Calculations on the complex formed by C replacing N and C replacing N (C$_{\mathrm{N}}$–C$_{\mathrm{N}}$) in disilicon dinitride oxide (space group Cmc2$_{1}$) (charge -1, spin 1/2, about C1 symmetry, nucleus: N with 3 Si at 1.71 to 1.75 Å, 5.53 Å from the atom with the most spin) with hybrid DFT (HSE06) yield an integrated p spin density inside the atomic PAW sphere of 0.007 electrons.
With TASK on r2SCAN+rVV10 geometries, we obtain for a short-circuited Mo(110)/Hf$_{0.5}$Zr$_{0.5}$O$_{2}$(001)/Mo(110) capacitor with a polar Pca2_1 film (film of 8 cation layers, cation-ordered alloy, lattice-matched bcc Mo, sharp interfaces and one domain, cubic fluorite as the P = 0 reference, first metal plane of the top electrode made of Ti, P up, toward the top interface) (remark: not checked against measurements; a band edge is near the Fermi level in r2SCAN+rVV10, so carriers may spill into the film) a through-thickness electric field in the film (positive along P, negative against it) of -7.6 MV/cm.
Calculations on a Pbcn Hf$_{0.5}$Zr$_{0.5}$O$_{2}$ (101) slab in vacuum (8 cation layers) (indices defined for lattice constants 4.9, 5.7, 5.2 Å, hafnium and zirconium occupying alternate planes, double-sided adsorption with 2 H$_{2}$O per side in a 41 Å² cell) with r2SCAN+rVV10 (remark: not checked against measurements; it may have no barrier to the lower form; sensitive to the arrangement of H; only metastable) yield a vertical distance from cation layer 7 to cation layer 8, counted from the face where the vacuum level is higher of 1.665 Å.
With r2SCAN+rVV10, we obtain for antipolar orthorhombic (Pbca) ZrO2 with La on 12.5% of the cation sites and compensating vacancies on 3.12% of the O sites (clamped to the polar phase's (001) plane at 0% biaxial strain, in its own lowest orientation, one quasi-random Zr28La4O62 cell) (remark: not checked against measurements; the polar phase is strongly distorted) a total energy relative to the ferroelectric orthorhombic (Pca2_1) film of 0.9 meV per formula unit.
With ωB97X-D3(BJ), we obtain for gaseous NbF4(NEtMe) (name: (ethylmethylamido)tetrafluoroniobium) a maximum bond angle θ(F-Nb-N) of 110 °.
With LAK on r2SCAN geometries, we obtain for a Ga atom (bonded to 5 O; to 4 O without the defect; 3.12 Å from the defect) at an O vacancy holding one H (charge +1; as H on metal; the missing O was bonded to 2 Ga and 1 Zn; nearest metals Zn at 1.6 Å, Ga at 1.7 Å, Ga at 3.1 Å, Ga at 3.1 Å and Ga at 3.3 Å) in amorphous multicomponent oxide with In, Ga and Zn cations in a mole ratio of 1:4:1 (remark: such values missed their lab check; a learned potential made the glass) a ⁷¹Ga C_Q of -11.3 MHz.
With HSE06 ΔSCF on r2SCAN+rVV10 geometries, we obtain for a Si atom (bonded to 2 H and 2 N) of intact adsorbed SiH2(NHtBu)2 on surface-fluorinated (-111)-oriented monoclinic HfO$_{2}$ (fluorine areal density 18.3 nm⁻²) (0.76 nm⁻² coverage) (remark: its lab check passed, but had no case like this; the surface is metastable, as it has a lower form; a bond of the surface opens) a BE(Si 2p3/2) relative to E$_{vac}$ of the surface prior to adsorption (single-line experimental calibration) of 106.96 eV.
Calculations on the reaction AlCH3(g) → AlCH3* (adsorption of a growth species) on InN(11-20) clean surface (in-plane supercell area 1.40 nm²) with rev-vdW-DF2//r2SCAN+rVV10 (remark: not checked against measurements) yield a ΔE$_{ads}$ (negative when energetically favorable) of -3.15 eV.